With HSE06, we obtain for a Si substitutional on In complexed with a missing In atom in c-diindium trioxide (lowest-energy configuration for each charge state) (remark: not checked against measurements) a lowest of the three principal elastic dipole components, charge -2, Fermi level pinned to the VBM (positive = lattice dilation) of -8.7 eV, a P_2 (principal elastic dipole components ordered P_1 ≤ P_2 ≤ P_3, positive = expansive), q = -2, E_F = E_VBM of 1.8 eV and a largest elastic dipole eigenvalue at charge -2, Fermi energy at the valence-band maximum (positive if the lattice expands) of 12.7 eV.

With DD-r2SCAN, we obtain for Cr on Ge's site in diamond-cubic Ge (space group Fd-3m) (in its lowest form at each charge) a lowest of the three principal elastic dipole components, charge -2, Fermi level pinned to the VBM (positive = lattice dilation) of -0.8 eV, a P_2 (principal elastic dipole components ordered P_1 ≤ P_2 ≤ P_3, positive = expansive), q = -2, E_F = E_VBM of 5.5 eV and a largest elastic dipole eigenvalue at charge -2, Fermi energy at the valence-band maximum (positive if the lattice expands) of 5.5 eV.

Calculations on a Cr substitutional on Si in α-quartz silicon(IV) oxide (lowest-energy configuration for each charge state) with r²SCAN (remark: the supercell may bias an open shell's anisotropy; not checked against measurements) yield a minimum principal component of the elastic dipole tensor for q = 0 (positive = expansive) of 0.3 eV, a P_2 (q = 0), elastic dipole tensor eigenvalue with P_1 ≤ P_2 ≤ P_3 (positive for expansion) of 1.2 eV and a maximum eigenvalue of the elastic dipole tensor P_ij for q = 0 (positive = expansive) of 2.8 eV.

With HSE06, we obtain for a vacancy of O next to interstitial H in HfZrO4 (space group Pc) (an ordered alloy, in its lowest form at each charge) (remark: the supercell may bias an open shell's anisotropy; not checked against measurements) a lowest of the three principal elastic dipole components, charge -2, Fermi level pinned to the VBM (positive = lattice dilation) of -4.0 eV, a P_2 (principal elastic dipole components ordered P_1 ≤ P_2 ≤ P_3, positive = expansive), q = -2, E_F = E_VBM of 2.1 eV and a largest elastic dipole eigenvalue at charge -2, Fermi energy at the valence-band maximum (positive if the lattice expands) of 11.4 eV.